Simulation summary

amorphous InGaZnO4, Ga atom (bonded to 5 O; 2.52 Å from the defect) at interstitial H (charge +1; as a hydroxyl; nearest metals Zn at 2.5 Å, Ga at 2.5 Å, In at 2.6 Å, In at 3.4 Å and In at 3.4 Å); HSE06 on r²SCAN geometries (remark: such values missed their lab check; a learned potential made the glass); C_Q (e²qQ/h) of ⁷¹Ga -6.5 MHz